Calculated properties

C15b Laves phase MgCu4Sn by PET-OMAD-S (machine-learned potential) → volume 14 Å³/atom